1. Cu adatom on a pseudomorphic monolayer of Pd on Cu(111): transition-state theory on PBEsol (remark: not checked against measurements; the adatom is metastable, as it's lower once it enters or rearranges the surface; the adatom is partly embedded, or the surface buckles under it; the added element's arrangement is assumed; the prefactor is assumed, and may be tenfold off; only a scale, as the barrier is under 3 kT) jump rate per path along the easiest diffusion direction at 25 °C 3.1e+11 s⁻¹, jump rate per path along the easiest diffusion direction at 100 °C 7.1e+11 s⁻¹, jump rate per path along the easiest diffusion direction at 250 °C 2e+12 s⁻¹, jump rate per path along the easiest diffusion direction at 400 °C 3.7e+12 s⁻¹
2. single copper adatom on the (0001) surface of ruthenium whose outermost layer is 25 at.% copper: transition-state theory on r2SCAN+rVV10 (remark: not checked against measurements; the slab's magnetism may be an artefact; the added element's arrangement is assumed) jump rate per path along the easiest diffusion direction at 25 °C 1.6e+09 s⁻¹, jump rate per path along the easiest diffusion direction at 100 °C 6.5e+09 s⁻¹, jump rate per path along the easiest diffusion direction at 250 °C 3.3e+10 s⁻¹, jump rate per path along the easiest diffusion direction at 400 °C 8.2e+10 s⁻¹
3. a single Ni adatom on Co(0001): transition-state theory on r2SCAN+rVV10 with RPBE's prefactor (remark: this method missed its lab check on barriers; only a scale, as the barrier is under 3 kT) jump rate per path along the easiest diffusion direction at 25 °C 4e+11 s⁻¹, jump rate per path along the easiest diffusion direction at 100 °C 5.9e+11 s⁻¹, jump rate per path along the easiest diffusion direction at 250 °C 9e+11 s⁻¹, jump rate per path along the easiest diffusion direction at 400 °C 1.1e+12 s⁻¹
4. a single Fe adatom on Mo(110): transition-state theory on PBEsol with r2SCAN+rVV10's prefactor (remark: the same calculation in r2SCAN+rVV10 missed its lab check on barriers) jump rate per path along the easiest diffusion direction at 25 °C 28000 s⁻¹, jump rate per path along the easiest diffusion direction at 100 °C 1.1e+06 s⁻¹, jump rate per path along the easiest diffusion direction at 250 °C 6.5e+07 s⁻¹, jump rate per path along the easiest diffusion direction at 400 °C 6.3e+08 s⁻¹
5. a single Cu adatom on one layer of pseudomorphic Ag on W(110): transition-state theory on RPBE with r2SCAN+rVV10's prefactor (remark: not checked against measurements; the clean slab's structure differs between functionals; the added element's arrangement is assumed) jump rate per path along the easiest diffusion direction at 25 °C 1.3e+08 s⁻¹, jump rate per path along the easiest diffusion direction at 100 °C 9.2e+08 s⁻¹, jump rate per path along the easiest diffusion direction at 250 °C 8.5e+09 s⁻¹, jump rate per path along the easiest diffusion direction at 400 °C 2.9e+10 s⁻¹
6. a single Ir adatom on Ir(111) with Mg in a quarter of its top layer: transition-state theory on RPBE with r2SCAN+rVV10's prefactor (remark: not checked against measurements; the added element's arrangement is assumed) jump rate per path along the easiest diffusion direction at 25 °C 6.7e-10 s⁻¹, jump rate per path along the easiest diffusion direction at 100 °C 1.4e-05 s⁻¹, jump rate per path along the easiest diffusion direction at 250 °C 1.2 s⁻¹, jump rate per path along the easiest diffusion direction at 400 °C 670 s⁻¹